According to r²SCAN+rVV10, SiH3(NMe2) adsorbed on bare anatase TiO2(001) (adsorbed as the whole molecule, 0.78 per square nanometre) (remark: not checked against measurements; the real surface's reconstruction is left out; the surface is metastable, as it has a lower form) has an adsorption energy E$_{ads}$ (negative = exothermic) of -2.34 eV.
At the RPBE at r²SCAN's lattice level, Ag on Zn's site next to Na on Zn's site in wurtzite ZnO in P63mc (charge -1, Cs symmetry) shows a ⟨d(Na–O)⟩ over 4 O neighbors of the defect Na of 2.174 angstrom.
At the r²SCAN on r²SCAN+rVV10 geometries level, the reaction B-O + H2 → B-H + H-O of one molecule with one B-O bond in borosilicate glass with four B to 15 Si (modelled as Si30B8O72) (at one 1.36 Å bond picked as typical, with the attacked B bonded to 3 O, and the leaving O to 1 B and 1 Si at an angle of 149° to the bond) (remark: barely checked against measurements; the glass is a bond-switching model; probably about 0.2 eV too low, to judge by coupled cluster on molecules) shows a barrier height ΔE‡ relative to the infinitely separated molecule and glass of 2.13 eV and a transition-state energy above the molecule's lowest state beside the bond of 2.13 eV.
At the r²SCAN+rVV10 level, a Si atom (in Cl2HSi; bonded to H and 2 Cl, and to O of the surface) of reacted SiHCl3 (split into Cl2HSi (on Cu and O) and Cl (on Cu)) on clean (111) surface of Cu$_{2}$O (0.81 nm⁻² coverage) (remark: another termination may be more stable; the surface is metastable, as it has a lower form; includes a rearrangement of the slab; other products may be lower) shows a bond distance R(Si–H) of 1.46 angstrom, a shortest Si–Cl bond length of 2.02 angstrom, a maximum Si–Cl bond length of 2.14 angstrom, a Si–O bond length to the surface of 1.62 angstrom and a height above the topmost non-hydrogen atom of the adsorbate-free surface of 1.5 angstrom.